Calculated properties

H loss from Co(CH₂CHCH₂)(CO)₃* to give Co(CH₂CHCH)(CO)₃* and H* on the Si-terminated (111) facet of CoSi₂ already carrying 6.1 Co adatoms per nm², in-plane cell area 1.49 nm²; rev-vdW-DF2 (remark: this method missed its lab check on clean surfaces' barriers; further bonds break past the saddle); transition-state level on the energy profile, with the gas-phase reactant as zero -1.49 eV
the aqueous cleavage of the Si-N bond of Si(OH)3-NHSi(NH2)3 (a cluster model of silicon nitride) by HF with H3O⁺, 3 further explicit waters, etchant at 1 mol/L, its parts already together, associative path; ωB97M-V/C-PCM//B3LYP-D4 (remark: this method missed its lab check); free energy of the product complex with respect to the isolated reactants at 25 °C -105.0 kJ/mol
adsorbate-free Au(111) surface, ordered monolayer of the alcohol C18H38O (R-OH → RO* + ½ H2, R = octadecyl); optB88-vdW on rev-vdW-DF2 geometries (remark: this kind of calculation missed its lab check; without the herringbone reconstruction); grafting density giving the lowest per-molecule energy (of 3.92, 4.58 and 5.49) 4.58 molecules/nm²
entrance-channel complex of the gas-phase TiH₂I₂ + BH₃ → TiH₃I + BH₂I exchange reaction, in the singlet electronic state; ωB97X-D3(BJ); boron–iodine distance for the bond that the reaction forms 3.99 Å; MBO of the B–I bond that forms in the reaction 0.00
initially clean Si(100)-p(2×2) (asymmetric dimers) with 10.2 H/nm² added, recoil ejection of H from the surface, 3.694 eV primary knock-on atom H in the topmost position, 1 H–Si bond to the slab, directed along the normal toward vacuum, 1.18 nm² cell, 0 K, one simulation; r²SCAN molecular dynamics; local moment μ_H (within atomic spheres, t = 2.14 fs) 0.00 μ_B; local moment μ_H (within atomic spheres, t = 4.94 fs) 0.00 μ_B; local moment μ_H (within atomic spheres, t = 9.15 fs) 0.32 μ_B; local moment μ_H (within atomic spheres, t = 15.17 fs) 0.36 μ_B
amorphous gallium-zinc oxide (5:1 Ga:Zn), O atom (bonded to 3 Ga; 3.32 Å from the defect) at an O vacancy (charge 0; the missing O was bonded to 3 Ga; nearest metals Ga at 1.5 Å, Ga at 1.7 Å, Ga at 2.4 Å, Ga at 3.1 Å and Ga at 3.4 Å); LAK on r²SCAN geometries (remark: such values missed their lab check; a learned potential made the glass); ¹⁷O quadrupolar coupling constant C_Q 6.35 MHz
Ir(acac)3* → Ir(acac)2* + acac* step on iridium (211) bearing 1.1 adsorbed acetylacetonate per nm², 1.82 nm² cell, acac: acetylacetonate; rev-vdW-DF2 (remark: DFT didn't follow the whole path); transition-state Ir–O bond length for the bond being broken 2.05 Å; TS imaginary mode frequency with a frozen slab (absolute value) 33 cm⁻¹; transition-state net Bader charge of the adsorbate -0.17 e; zero-point energy correction to the forward activation energy -0.05 eV
fluorinated monoclinic ZrO2(-111), with 18.0 F per nm², etch step *ZrF4 + *O + HF(g) + HF(g) → *ZrF4-F + *O-H + HF(g) (HF splitting its H-F bond over ZrF4 and O, with a second HF as the proton's relay), at a site with one Zr that starts bonded to O at 1.97, O at 1.99, O at 2.24, F at 2.02, F at 2.07, F at 2.16 and F at 2.36 Å, 1.33 nm² cell; rev-vdW-DF2//r²SCAN+rVV10 (remark: not checked against measurements; a better way to the gas may need less; the surface is metastable, as it has a lower form); desorption energy of the gas-phase product 0.46 eV
cubic BAs [F-43m], Si on As's site next to interstitial H, charge 0, Cs symmetry, atom: the defect's Si, with 1 H and 3 B as neighbours; r2SCAN; highest single-atom vibrational wavenumber with all other atoms frozen 467 cm⁻¹; Einstein wavenumber along the intermediate principal axis (all other atoms fixed) 465 cm⁻¹; lowest vibrational wavenumber from the single-atom partial Hessian (all other atoms frozen) 382 cm⁻¹
amorphous indium-zinc oxide (2:1 In:Zn), O atom (bonded to 4 In; 2.93 Å from the defect) at an O vacancy holding one H (charge -1; as H on metal; the missing O was bonded to 3 In; nearest metals In at 1.7 Å, In at 2.3 Å, In at 2.5 Å, In at 3.0 Å and In at 3.0 Å); HSE06 on r²SCAN geometries (remark: such values missed their lab check; a learned potential made the glass; the structure isn't a minimum in HSE06; it may ionize in a larger cell; metals trap two of the electrons, and in HSE06 such forms are almost never as stable as charge +1); ¹⁷O quadrupolar coupling constant C_Q -2.96 MHz
HfSiO4 [I41/amd], F on O's site next to a vacancy of Hf, charge 0, spin 1/2, about C1 symmetry, nucleus: Hf with 8 O at 2.11 to 2.27 Å, 4.17 Å from the atom with the most spin; PBEsol on HSE06 geometries (remark: this charge is never the stable one; the isotropic part lacks core polarization); A_iso(¹⁷⁷Hf) -1.50 MHz; ¹⁷⁷Hf anisotropic hyperfine parameter b (A∥ = a + 2b) 0.18 MHz
A-type La₂O₃, aluminum–nitrogen complex (Al_{La}–N_{O}), charge -1, at a 4-fold site of O, C1 but nearly Cs symmetry, atom: the defect's N, with 1 Al, 3 La and 1 O as neighbours; r2SCAN; largest eigenvalue of the on-site force-constant matrix (all other atoms held fixed) 20.2 eV/Å²; self-force constant along the middle principal axis with the rest of the lattice frozen 8.90 eV/Å²; minimum principal value of the onsite force-constant tensor Φ_ii (all other atoms clamped) 6.90 eV/Å²